Computed values

Calculations on the reaction ScCp3(g) + SiHCl3(g) + 5/2 H2(g) → ScSi(s) + 3 CpH(g) + 3 HCl(g) with optB88-vdW//rev-vdW-DF2 (remark: this method missed its lab check, putting depositions too far uphill) yield a reaction energy (electronic) of 4.09 eV, a reaction Gibbs energy at 200 °C with all gaseous species at partial pressures of 1 bar of 2.87 eV, a reaction Gibbs energy at 300 °C with all gaseous species at partial pressures of 1 bar of 2.59 eV and a reaction Gibbs energy at 400 °C with all gaseous species at partial pressures of 1 bar of 2.32 eV.